DFT results

KAu₂P [I-42d], biaxially strained by +1.5% in the (001) plane, cell otherwise fixed / r²SCAN (remark: doubtful) / shortest distance from K to its first shell of neighbours 3.692 Å
CdH₁₂TeO₉ [R3], pressure: 3 GPa / r²SCAN (remark: doubtful) / hole mass (harmonic mean over directions) 3.958 m_e
Co₂SiGe [P2₁] / GGA-PBEsol / formation energy -0.49 eV per atom
AgFeSnSe₄ [Imma] / HSE / largest spin moment on one atom 1.361 μB
Ca₅Al₄Sn [P4/mmm] / r2SCAN+SOC / theoretical band gap 0.00 eV
Sr₂Ta₂O₇ [Cmc2₁], +0.75% [010] uniaxial strain / HSE / theoretical smallest direct gap 4.383 eV; vs expt.: unstrained Sr2Ta2O7 (Cmcm): band gap = 4.6 eV (powder)
Nb₅Si₃ [I4/mcm], +1.5% [100] uniaxial strain / r²SCAN / lattice constant c 11.83 Å / density 7.015 g/cm³ / mean distance to the nearest neighbour 2.570 Å / shortest distance from Si to its first shell of neighbours 2.410 Å / longest distance from Si to its first shell of neighbours 2.958 Å / mean transverse strain -0.332 %; vs expt.: unstrained Nb5Si3 (W5Si3 type, I4/mcm): a = 10.018, c = 5.072 Å; unstrained Nb5Si3 (β, I4/mcm): density = 7.19 g/cm³ (X-ray)
AsCl₃ [R-3], pressure: 6 GPa / GW (G0W0 from PBEsol) / theoretical band gap 4.59 eV
Sc2LiAgSe4 [Ima2] / MACE-MPA-0+D3(BJ) (machine-learned potential) / volume 20.7 Å³ per atom
MgSbSe₃ [R-3] / HSE06+D3(BJ) / theoretical band gap 1.77 eV
Ta₅Mn₂ [C2/m] / r²SCAN / mean distance from the Mn site to its 8 nearest neighbours 2.679 Å
Pt₇Ag [Fm-3m] / GGA-PBEsol / formation energy 0.00 eV per atom